First-principles data

- PbSn3Se3S (P4/mmm): GGA-PBEsol formation energy -0.46 eV per atom
- BaSrTi2O6 (I4mm): LDA (remark: doubtful: it includes the strain energy of another functional's geometry) formation energy -3.50 eV per atom
- VNbTa2Ti4Si8 (Cmmm): GGA-PBE formation energy -0.41 eV per atom
- GaAl5Sb5As (Pm): SevenNet-l3i5 (machine-learned potential) formation energy -0.20 eV per atom